First-principles data

Task: estimate the rev-vdW-DF2 result for Bi_6 on clean rutile TiO2(110) (putative global minimum, unreacted with the surface) (remark: the same calculation in r2SCAN+rVV10 missed its lab check; depends on the slab's thickness).
Answer: binding energy per atom against isolated adatoms (positive if bound) 1.39 eV, energy to detach one atom as an isolated adatom 1.22 eV, binding energy per atom against free atoms (positive if bound) 2.49 eV, energy to split into adsorbed clusters of 4 and 2 atoms 1.26 eV and energy to split into adsorbed clusters of 3 and 3 atoms 0.78 eV

Task: estimate the HISS result for V_O near the a-ZrO2/a-SiO2 interface (layer: amorphous SiO2, distance from interface 2: 1.4 Å, bonded atoms: 2 Si + 1 Zr, Fermi level: VBM of a-ZrO2, reference: O2 molecules) (remark: one site in one model; not converged with the cell's size; not checked against measurements).
Answer: formation energy (charge -1) 11.82 eV

Q: What does hybrid DFT (HSE06) give for a pair made of a beryllium substitutional on gallium and a fluorine substitutional on oxygen in monoclinic Ga2O3 (charge +1, spin 1/2, on the Ga site with 4 O at a mean 1.84 Å and the O site with 3 Ga at a mean 1.91 Å, about C1 symmetry, nucleus: Ga with 6 O at 1.91 to 2.13 Å, 2.13 Å from the atom with the most spin) (remark: the isotropic part lacks core polarization)?
A: The isotropic ⁶⁹Ga hyperfine coupling a is -32.9 MHz and the axial ⁶⁹Ga hyperfine coupling b (A∥ = a + 2b) is -0.37 MHz.

Q: What does DD-PBE0 on HSE06 geometries give for a pair made of a phosphorus substitutional on silicon and a phosphorus substitutional on silicon in hafnon (HfO4Si) (charge -1, spin 1/2, about C1 symmetry, nucleus: Hf with 8 O at 2.11 to 2.34 Å, 3.78 Å from the atom with the most spin) (remark: this charge is never the stable one)?
A: The net spin on the atom (in its Voronoi cell) is 0.017 electrons.

Task: estimate the DFT (r2SCAN) result for an In atom (bonded to 5 O; 2.95 Å from the defect) at an O vacancy holding one H (charge -1; as H on metal; the missing O was bonded to 1 In, 1 Ga and 2 Zn; nearest metals Ga at 1.7 Å, Zn at 1.9 Å, Zn at 1.9 Å, In at 2.6 Å and Ga at 3.2 Å) in amorphous mixed oxide of indium, gallium and zinc in the atomic proportions 4:2:3 (remark: such values missed their lab check, which had only other elements; a learned potential made the glass; metals trap two of the electrons, and in HSE06 such forms are almost never as stable as charge +1).
Answer: quadrupole coupling C_Q of ¹¹⁵In 205 MHz and field-gradient asymmetry η 0.20

Task: estimate the DFT (r2SCAN) result for interstitial H near the interface of Si3N4 on GaN(1-100) (5.8 Å into the GaN from interface 2, bonded to 1 Ga + 1 N at charge +1, bonded to 3 Ga at charge -1) (remark: one site in one model; one charge is only metastable; the H stays a proton, with its electrons on the stack's own atoms; the same calculation in HSE06 missed its lab check).
Answer: transition level above valence band of GaN (+1/0) 2.85 eV

Q: What does DFT (PBEsol) give for TeZn (F-43m) ((111)[1-10] shear loading, all other σij = 0)?
A: The true shear stress (at 21% shear strain) is 3.12 GPa, the true shear stress (at 24.5% shear strain) is 3.37 GPa, the true shear stress (at 28% shear strain) is 3.54 GPa, the true shear stress (at 31.5% shear strain) is 3.67 GPa, the true shear stress (at 35% shear strain) is 3.72 GPa and the true shear stress (at 38.5% shear strain) is 3.66 GPa.

Task: estimate the rev-vdW-DF2 result for the transfer of CH3CH(CH2)CH3 from adsorbed Al(CH3CH(CH2)CH3)Cl to the Al-terminated NiAl(100) surface leaving adsorbed AlCl (remark: the saddle has no imaginary mode on a rigid slab; the barrier may be too low, as DFT didn't follow the whole path).
Answer: Al-C distance in the transition state (breaking bond) 2.68 Å, net Bader charge on the adsorbate in the transition state -0.90 e and zero-point correction to the forward barrier -0.05 eV

Q: What does r2SCAN+rVV10 with HSE06 band edges give for Er on Al's site in AlSb (F-43m) (in the growth that favours it most, with chemical potentials relative to the elements of -2.17 eV for Er and 0 eV for Al) (remark: the guest's 4f shell is frozen; not checked against measurements)?
A: The formation energy with Fermi level at valence band top (charge +2) is 2.35 eV, the formation energy with Fermi level at valence band top (charge 0) is 2.00 eV, the formation energy with Fermi level at valence band top (charge -1) is 4.12 eV, the formation energy with Fermi level at valence band top (charge -2) is 6.22 eV and the formation energy with Fermi level in mid gap is 2.00 eV.

Task: estimate the r2SCAN+rVV10 result for the etch step (*O)2(*SiF)SiF + F(g) → (*O)2SiF2 + *SiF• (F• breaking the Si-Si dimer bond; O inserted in two of its back bonds) on Si(100)-(2×1) surface with every surface dimer terminated by one F per atom (surface area of 1.18 nm² per cell) (remark: not checked against measurements).
Answer: reaction energy (from the separated reactants to the product) -4.44 eV

Task: estimate the DFT (PBEsol) result for the band of the umbrella of CH3 bonded to C (one mode per cell) at the reacting site after the step EtSH → SEt* + H* (EtSH dissociates at a bond to H) on pristine Co(0001) (in-plane cell area of 0.8 nm²) (remark: not checked against measurements; the product may have lower forms).
Answer: infrared intensity (per cell, field normal to the surface) 0.0 km/mol

Task: estimate the r2SCAN with half a core hole result for an O atom (neighbours Ga at 1.98 Å (which has 6 O), In at 2.11 Å (5 O), In at 2.12 Å (5 O)) in a-In-Ga-O (cation ratio In:Ga = 1:5) (quenched, defect-free, sample ID 7, 1 eV broadening applied, energy calibrant: measured ZnO peak) (remark: not checked against measurements; a learned potential made the glass).
Answer: peak cross-section of the O K-edge absorption (1st of 5 peaks) 0.73 Mb, peak cross-section of the O K-edge absorption (2nd of 5 peaks) 0.97 Mb, peak cross-section of the O K-edge absorption (3rd of 5 peaks) 0.97 Mb, peak cross-section of the O K-edge absorption (4th of 5 peaks) 0.90 Mb and peak cross-section of the O K-edge absorption (5th of 5 peaks) 0.45 Mb